Computed values

orthorhombic SrV3NSe4 (Cmc2_1) by r2SCAN (remark: the magnetic order is undecided) → net moment 0.06 μB/atom
triclinic SnWSe5 (P1) by r2SCAN+rVV10 → density 5.90 g/cm³, energy above competing phases 114 meV/atom, cohesive energy 3.96 eV/atom